Calculated properties

[r2SCAN+rVV10] BPSG dielectric containing three boron and two phosphorus atoms per 14 silicon atoms (represented by Si28B6P4O75), one triplet O2 molecule, at one cell's bottleneck, in a ring of 5 Si, 1 B, 1 P and 7 O atoms, centred 2.21 Å from the nearest atom of the undisturbed glass, closest contact O to B 2.46 Å, at the transition state (remark: the glass is a bond-switching model; the search can miss sites where the gas takes an electron or reacts): sum of the net Bader charges of the molecule's atoms = -0.03 e, fraction of the free-molecule spin retained on the molecule = 0.98, separation of the bonded atoms in the molecule = 1.225 Å, displacement of the most displaced atom of the amorphous host = 0.44 Å, ΔE_strain of the amorphous host = 0.23 eV
[r2SCAN+rVV10] non-crystalline SiO2 of normal mass density from a bond-switching simulation, one H2 molecule, at one cell's bottleneck, centred 2.37 Å from the nearest atom of the undisturbed glass, closest contact H to O 2.23 Å, at the transition state (remark: the glass is a bond-switching model; what the saddle joins is unconfirmed): sum of the net Bader charges of the molecule's atoms = 0.00 e, separation of the bonded atoms in the molecule = 0.741 Å, displacement of the most displaced atom of the amorphous host = 0.10 Å, ΔE_strain of the amorphous host = 0.04 eV
[r2SCAN+rVV10] Si36O75H6 model of amorphous SiO2 with a 1:6 OH-to-Si ratio, one H2O molecule, at one cell's lowest site, centred 2.56 Å from the nearest atom of the undisturbed glass, closest contact O to H 1.72 Å, at rest (remark: the glass is a bond-switching model): sum of the net Bader charges of the molecule's atoms = 0.01 e, maximum bond length in the molecule = 0.974 Å, displacement of the most displaced atom of the amorphous host = 1.04 Å, ΔE_strain of the amorphous host = 0.18 eV
[r2SCAN+rVV10] hydrogenated amorphous carbon (a-C:H) with 36% H (modelled as C96H54), one NH3 molecule, at one cell's bottleneck, in a ring of 17 C atoms, centred 1.54 Å from the nearest atom of the undisturbed glass, closest contact H to H 1.67 Å, at the transition state (remark: the glass is a bond-switching model; for the intact gas, which may also react with the glass): sum of the net Bader charges of the molecule's atoms = -0.01 e, maximum bond length in the molecule = 1.020 Å, displacement of the most displaced atom of the amorphous host = 0.73 Å, ΔE_strain of the amorphous host = 0.80 eV
[r2SCAN+rVV10] vitreous HfSiO4, one H2O molecule, at one cell's lowest site, centred 2.52 Å from the nearest atom of the undisturbed glass, closest contact H to O 2.16 Å, at rest (remark: a learned potential made the glass; for the intact gas, which may also react with the glass): sum of the net Bader charges of the molecule's atoms = 0.03 e, maximum bond length in the molecule = 0.978 Å, displacement of the most displaced atom of the amorphous host = 0.22 Å, ΔE_strain of the amorphous host = 0.28 eV
[r2SCAN+rVV10] amorphous organosilicate dielectric (SiCOH) containing one -CH3 group per silicon atom (simulated as Si22C22O33H66), one NH3 molecule, at one cell's bottleneck, centred 2.1 Å from the nearest atom of the undisturbed glass, closest contact H to H 2.14 Å, at the transition state (remark: the glass is a bond-switching model; the gas only turns or shifts at the saddle; one of the path's saddles is unconfirmed, so the barrier may be too low; a lower path may be missing): sum of the net Bader charges of the molecule's atoms = 0.02 e, maximum bond length in the molecule = 1.019 Å, displacement of the most displaced atom of the amorphous host = 1.80 Å, ΔE_strain of the amorphous host = 0.28 eV
[r2SCAN+rVV10] vitreous ZrO2, one H2 molecule, at one cell's bottleneck, in a ring of 4 Zr and 4 O atoms, centred 1.66 Å from the nearest atom of the undisturbed glass, closest contact H to O 1.57 Å, at the transition state (remark: a learned potential made the glass; for the intact gas, which may also react with the glass): sum of the net Bader charges of the molecule's atoms = -0.05 e, separation of the bonded atoms in the molecule = 0.764 Å, displacement of the most displaced atom of the amorphous host = 0.42 Å, ΔE_strain of the amorphous host = 0.55 eV
[r2SCAN+rVV10] porous OSG (SiCOH) network of composition Si27C18O45H54 with three Si atoms for every two methyl groups, one HCl molecule, at one cell's bottleneck, centred 2.63 Å from the nearest atom of the undisturbed glass, closest contact H to O 2.56 Å, at the transition state (remark: the glass is a bond-switching model; a lower path may be missing): sum of the net Bader charges of the molecule's atoms = 0.00 e, separation of the bonded atoms in the molecule = 1.283 Å, displacement of the most displaced atom of the amorphous host = 0.33 Å, ΔE_strain of the amorphous host = 0.05 eV
[r2SCAN+rVV10] amorphous SiOCN (hydrogen content 11 at.%, cell composition Si40O40N18C10H14), one triplet O2 molecule, at one cell's bottleneck, in a ring of 9 Si, 2 C, 4 N and 3 O atoms, centred 1.97 Å from the nearest atom of the undisturbed glass, closest contact O to H 2.37 Å, at the transition state (remark: the glass is a bond-switching model; the search can miss sites where the gas takes an electron or reacts): sum of the net Bader charges of the molecule's atoms = -0.08 e, fraction of the free-molecule spin retained on the molecule = 0.97, separation of the bonded atoms in the molecule = 1.231 Å, displacement of the most displaced atom of the amorphous host = 1.19 Å, ΔE_strain of the amorphous host = 0.34 eV
[r2SCAN+rVV10] amorphous SiCN:H dielectric whose H atomic fraction is 21% (represented by Si46N32C26H28), one triplet O2 molecule, at one cell's lowest site, centred 2.13 Å from the nearest atom of the undisturbed glass, closest contact O to H 2.39 Å, at rest (remark: the glass is a bond-switching model; bonds of the glass change; the search can miss sites where the gas takes an electron or reacts; for the intact gas, which may also react with the glass): sum of the net Bader charges of the molecule's atoms = -0.09 e, fraction of the free-molecule spin retained on the molecule = 0.97, separation of the bonded atoms in the molecule = 1.231 Å, displacement of the most displaced atom of the amorphous host = 1.46 Å, ΔE_strain of the amorphous host = 0.03 eV
[r2SCAN+rVV10] a-Si:H with 10 at.% H (H12Si108 model), one H2O molecule, at one cell's bottleneck, in a ring of 16 Si atoms, centred 1.42 Å from the nearest atom of the undisturbed glass, closest contact H to H 1.39 Å, at the transition state (remark: a learned potential made the glass; for the intact gas, which may also react with the glass; one of the path's saddles is unconfirmed, so the barrier may be too low): sum of the net Bader charges of the molecule's atoms = -0.09 e, maximum bond length in the molecule = 0.975 Å, displacement of the most displaced atom of the amorphous host = 0.86 Å, ΔE_strain of the amorphous host = 0.78 eV
[r2SCAN+rVV10] vitreous Ga2O3, one H2 molecule, at one cell's bottleneck, in a ring of 4 Ga and 4 O atoms, centred 1.56 Å from the nearest atom of the undisturbed glass, closest contact H to O 1.94 Å, at the transition state (remark: a learned potential made the glass; for the intact gas, which may also react with the glass): sum of the net Bader charges of the molecule's atoms = -0.03 e, separation of the bonded atoms in the molecule = 0.737 Å, displacement of the most displaced atom of the amorphous host = 0.60 Å, ΔE_strain of the amorphous host = 0.64 eV
[r2SCAN+rVV10] vitreous Al2O3, one H2O molecule, at one cell's lowest site, centred 1.75 Å from the nearest atom of the undisturbed glass, closest contact H to O 1.36 Å, at rest (remark: a learned potential made the glass; bonds of the glass change; for the intact gas, which may also react with the glass): sum of the net Bader charges of the molecule's atoms = -0.15 e, maximum bond length in the molecule = 1.063 Å, displacement of the most displaced atom of the amorphous host = 1.19 Å, ΔE_strain of the amorphous host = 1.82 eV, residual E_strain (gas removed) = 0.17 eV
[r2SCAN+rVV10] vitreous HfAl2O5, one H2O molecule, at one cell's bottleneck, centred 1.73 Å from the nearest atom of the undisturbed glass, closest contact H to O 1.30 Å, at the transition state (remark: a learned potential made the glass; for the intact gas, which may also react with the glass): sum of the net Bader charges of the molecule's atoms = -0.06 e, maximum bond length in the molecule = 1.050 Å, displacement of the most displaced atom of the amorphous host = 0.53 Å, ΔE_strain of the amorphous host = 1.46 eV
[r2SCAN+rVV10] a-SiOC (9 at.% C, H-free, Si42C10O64 supercell), one Cl2 molecule, at one cell's bottleneck, in a ring of 10 Si, 1 C and 9 O atoms, centred 2.39 Å from the nearest atom of the undisturbed glass, closest contact Cl to O 2.62 Å, at the transition state (remark: the glass is a bond-switching model; for the intact gas, which may also react with the glass): sum of the net Bader charges of the molecule's atoms = 0.03 e, separation of the bonded atoms in the molecule = 1.982 Å, displacement of the most displaced atom of the amorphous host = 0.38 Å, ΔE_strain of the amorphous host = 0.51 eV
[r2SCAN+rVV10] hydrogenated amorphous silicon nitride (a-SiN:H, 20 at.% H, Si44N62H26 supercell), one CO molecule, at one cell's lowest site, centred 2.26 Å from the nearest atom of the undisturbed glass, closest contact C to H 2.28 Å, at rest (remark: the glass is a bond-switching model; for the intact gas, which may also react with the glass): sum of the net Bader charges of the molecule's atoms = -0.06 e, separation of the bonded atoms in the molecule = 1.141 Å, displacement of the most displaced atom of the amorphous host = 0.23 Å, ΔE_strain of the amorphous host = 0.07 eV
[r2SCAN+rVV10] vitreous Si2N2O, one H2 molecule, at one cell's bottleneck, in a ring of 5 Si, 4 N and 1 O atoms, centred 1.87 Å from the nearest atom of the undisturbed glass, closest contact H to N 1.93 Å, at the transition state (remark: a learned potential made the glass): sum of the net Bader charges of the molecule's atoms = -0.03 e, separation of the bonded atoms in the molecule = 0.740 Å, displacement of the most displaced atom of the amorphous host = 0.31 Å, ΔE_strain of the amorphous host = 0.42 eV